{"formula": "Hg2PCl2", "sg": "C2/m, #12", "xc": "r²SCAN", "average volume per atom [Å³ per atom]": 24.1}
{"formula": "zinc silicon nitride", "sg": "R-3m, #166", "case": "uniaxial strain ∥ [0001]: +1.6%", "xc": "PET-MAD-S 1.6 (machine-learned potential)", "average volume per atom [Å³ per atom]": 8.6}
{"formula": "GaNi2Nb", "sg": "Fm-3m, #225", "case": "in the VNi2Ga lattice", "xc": "r²SCAN+rVV10", "calculated band gap [eV]": 0.00, "measured": "unstrained GaNi2Nb (Heusler, Fm-3m): band gap 0 eV (a metal, no gap)"}
{"formula": "coesite (SiO2)", "sg": "C2/c", "case": "-1.2% biaxial strain in the (100) plane", "xc": "non-SCC DFTB (tight binding)", "energy difference ΔE with respect to the unstrained lattice [meV per atom]": 1.747, "mean in-plane stress σ∥ (positive = tensile) [GPa]": -2.087}
{"formula": "rutile tin(IV) oxide", "sg": "P4_2/mnm, #136", "case": "(100) biaxial strain, ε = +1%", "xc": "PET-OMAD-S+D3(BJ) (machine-learned potential)", "lowest optical phonon frequency at Γ (imaginary shown as negative) [cm^-1]": 141.1}
{"formula": "LaCo3Al2", "sg": "P6/mmm", "xc": "GGA-PBEsol", "magnetic moment per atom [Bohr magnetons per atom]": 0.12}
{"formula": "LaCaBa2Sb2", "sg": "P-4m2, #115", "case": "in the Ba2CaScSb2 lattice", "xc": "PET-MAD-S 1.6 (machine-learned potential)", "lowest optical phonon frequency at Γ (imaginary shown as negative) [cm^-1]": 56.37}
{"formula": "AlGa3SbP3", "sg": "Pm, #6", "xc": "r²SCAN", "average volume per atom [Å³ per atom]": 22.3}
{"formula": "zinc fluorozirconate", "sg": "R-3, #148", "case": "uniaxial strain ∥ [0001]: -1.6%", "xc": "HSE", "calculated direct band gap [eV]": 8.755}
{"formula": "CsKAg2ZrS4", "sg": "P2", "case": "-1.2% biaxial strain in the (010) plane", "xc": "GGA-PBEsol", "remark": "without LO-TO splitting", "highest optical phonon frequency at Γ [cm^-1]": 375}
{"formula": "CuSr", "sg": "R-3m, #166", "xc": "r²SCAN", "e-ph resistivity at 300 K (I ∥ ab) [μΩ·cm]": 10.98, "c-axis electron-phonon resistivity at 300 K [μΩ·cm]": 11.25, "electron-phonon coupling strength λ": 0.157, "mean free path of electrons at 300 K [nm]": 18.42}
{"formula": "Ga2CdNb", "sg": "P4/mmm, #123", "xc": "RPA@r²SCAN", "formation energy [eV per atom]": -0.09}
{"formula": "ScBiS3", "sg": "P2_1/m, #11", "case": "in the BiInS3 lattice", "xc": "HSE", "calculated direct band gap [eV]": 2.336}
{"formula": "AlGa3P2As2", "sg": "R3m, #160", "xc": "GFN1-xTB (tight binding)", "average volume per atom [Å³ per atom]": 22.7}
{"formula": "Pd4Nb", "sg": "I4/m, #87", "xc": "r²SCAN-L", "average volume per atom [Å³ per atom]": 15.5}
{"formula": "GaAlSb2", "sg": "R3m", "xc": "HSE", "calculated band gap [eV]": 0.97}
{"formula": "AlGaB2N4", "sg": "Amm2, #38", "xc": "r²SCAN", "remark": "doubtful", "effective mass of electrons [m_0]": 0.49}
{"formula": "ZnPtMg", "sg": "Pm, #6", "xc": "HSE", "formation energy [eV per atom]": -0.63}
{"formula": "Ag4TeSe", "sg": "P4mm, #99", "xc": "vdW-DF3-opt1", "formation energy [eV per atom]": 0.03}
{"formula": "AlTi2N MAX phase", "case": "(0001) biaxial strain, ε = -0.5%", "xc": "HSE", "lowest optical phonon frequency at Γ (imaginary shown as negative) [cm^-1]": 110.4}
{"formula": "Al4FeMn3", "sg": "P4/mmm, #123", "case": "+3% biaxial (110) strain at constant perpendicular cell length", "xc": "SevenNet-0 (machine-learned potential)", "energy difference ΔE with respect to the unstrained lattice [meV per atom]": 18.93, "mean in-plane stress σ∥ (positive = tensile) [GPa]": 6.978}
{"formula": "SrIn2I4", "sg": "C2/m", "xc": "AM05", "average volume per atom [Å³ per atom]": 44.6}
{"formula": "BaIn2O4", "sg": "I41/amd", "case": "on the lattice of BaAu2O4", "xc": "GGA-PBEsol", "static dielectric constant ε0": 10.8}
{"formula": "Hf2CuNi3Al2", "sg": "P-4m2", "xc": "r²SCAN+rVV10", "formation energy [eV per atom]": -0.57}